Benchmark for zinc-blende BP (F-43m)

### TO phonon
| source | value | notes |
|---|---|---|
| lab | 799 cm⁻¹ | zincblende, 298 K, Raman scattering |
| lab | 24.6 THz, or 821 cm⁻¹ | - |
| lab | 823 cm⁻¹ | sphalerite |
| r²SCAN-L | 802 cm⁻¹ | calculated |
| DFT-PBEsol | 812 cm⁻¹ | calculated |
| PET-OMat, harmonic, on a structure that the potential relaxed and DFT didn't | 799 cm⁻¹ | calculated |
| DFT (LDA) | 822 cm⁻¹ | calculated |
| PBEsol, harmonic, on the crystal relaxed again in that | 811 cm⁻¹ | calculated |
| optB88-vdW | 795 cm⁻¹ | calculated |
| DFT (r2SCAN) | 819 cm⁻¹ | calculated |
| DFT-PBE | 800 cm⁻¹ | calculated |
| vdW-DF3-opt2 | 803 cm⁻¹ | calculated |
| hybrid DFT (HSE06) | 843 cm⁻¹ | calculated |
| vdW-DF-cx | 804 cm⁻¹ | calculated |
| r²SCAN, harmonic | 818 cm⁻¹ | calculated |
| PET-OMAD, harmonic, on a structure that the potential relaxed and DFT didn't | 793 cm⁻¹ | calculated |
| PBE0 | 846 cm⁻¹ | calculated |

### LO phonon
| source | value | notes |
|---|---|---|
| lab | 103.4 meV, or 834 cm⁻¹ | zincblende, 300 K, Raman |
| lab | 829 cm⁻¹ | zincblende |
| DFT-PBEsol | 817 cm⁻¹ | calculated |
| DFT (r2SCAN) | 821 cm⁻¹ | calculated |
| BLYP | 778 cm⁻¹ | calculated |
| revPBE | 797 cm⁻¹ | calculated |
| HSE06+D3 | 871 cm⁻¹ | calculated |
| r²SCAN+D3 | 834 cm⁻¹ | calculated |
| r²SCAN+D4 | 832 cm⁻¹ | calculated |
| B3LYP | 822 cm⁻¹ | calculated |
| r²SCAN+rVV10 | 826 cm⁻¹ | calculated |
| HSEsol | 855 cm⁻¹ | calculated |
| PBE0 | 851 cm⁻¹ | calculated |
| DFT (LDA) | 829 cm⁻¹ | calculated |
| DFT-PBE | 805 cm⁻¹ | calculated |
| hybrid DFT (HSE06) | 847 cm⁻¹ | calculated |

### Electron mass
| source | value | notes |
|---|---|---|
| lab | 0.67 m_e | zincblende, 300 K |
| DFT-PBEsol | 0.307 m_e | calculated |
| revPBE | 0.313 m_e | calculated |
| GFN1-xTB (tight binding) | 0.519 m_e | calculated |
| TPSS | 0.313 m_e | calculated |
| DFT (LDA) | 0.309 m_e | calculated |
| hybrid DFT (HSE06) | 0.298 m_e | calculated |
| mBJ | 0.328 m_e | calculated |
| LDA+SOC | 0.308 m_e | calculated |
| DFT-PBE | 0.313 m_e | calculated |
| r²SCAN+D3(BJ) | 0.303 m_e | calculated |
| DFT (r2SCAN) | 0.304 m_e | calculated |
| PBE+D3 | 0.314 m_e | calculated |
| MS2 | 0.319 m_e | calculated |
| r²SCAN+D4 | 0.301 m_e | calculated |

### Band gap
| source | value | notes |
|---|---|---|
| lab | 2.0 eV | zinc blende |
| lab | 2.1 eV | zincblende, 300 K |
| GW (G0W0 from PBE) | 1.94 eV | calculated |
| SCAN | 1.52 eV | calculated |
| PBE0 | 2.75 eV | calculated |
| DFT (LDA) | 1.17 eV | calculated |
| DFT-PBE | 1.25 eV | calculated |
| WC | 1.15 eV | calculated |
| hybrid DFT (HSE06) | 1.98 eV | calculated |
| AM05 | 1.16 eV | calculated |
| DFT-PBEsol | 1.12 eV | calculated |
| GW (G0W0 from r²SCAN) | 2.14 eV | calculated |
| GW (G0W0 from HSE06) | 2.26 eV | calculated |
| revTPSS | 1.15 eV | calculated |
| DFT (r2SCAN) | 1.42 eV | calculated |
| mBJ | 2.06 eV | calculated |

### Melting point
| source | value | notes |
|---|---|---|
| lab | 2530 °C, or 2803 K | - |
| DFT (r2SCAN) | 2501 K | calculated |